Calculated properties

InGa3Al2As6 (P3m1), +0.5% biaxial strain in the (11-20) plane
functional: GGA-PBEsol
energy relative to the unstrained cell: 0.464 meV/atom
mean in-plane stress, positive in tension: 0.699 GPa